Computed values

orthorhombic Mn5FeCo6 (Cmmm, No. 65), (010) surface, film 11.9 angstroms in thickness by HSE06 → magnetization M 2.6 μB per atom
tetragonal CaRhCoP2 (I-4m2, No. 119), (100) surface, film 3.9 angstroms in thickness by optPBE-vdW → magnetization M 0.0 μB per atom
tetragonal Cs2MoOF5 (I4mm, No. 107), (100) surface, film 6.4 angstroms in thickness by PBEsol → magnetization M 0.1 μB per atom
lacunar spinel V4GeSe8 (F-43m), (001) surface, 5.0 Å film by BLYP → magnetization M 0.3 μB per atom
NiV2F12 (P-1), sheet, 2 layers by r²SCAN+rVV10 → magnetization M 0.1 μB per atom
tetragonal MoFe2Pt3 (P4/mmm, No. 123) by PBEsol → magnetization M 1.1 μB per atom
CrCuMn2O4F4 (Immm) by HSEsol → magnetization M 0.9 μB per atom
MgNd2Ni2 (P4/mbm), (100) surface, 3.7 Å film by PBEsol+SOC → magnetization M 1.4 μB per atom
V2FePt3, film with its surfaces parallel to the (010) planes, ~11 Å slab cut parallel to the {110} planes of the tetragonal parent structure by rMS-RPBEl (remark: not the ground state; doubtful) → magnetization M 0.1 μB per atom
trigonal Ba2SrFeSn2O9 (P3m1, No. 156) by r²SCAN+rVV10 → magnetization M 0.3 μB per atom
tetragonal Fe5PtPd3Ni (P4mm, No. 99), (110) surface, film 3.7 angstroms in thickness by r2SCAN → magnetization M 1.9 μB per atom
orthorhombic CrPdAs (Pnma, No. 62) by LDA → magnetization M 1.0 μB per atom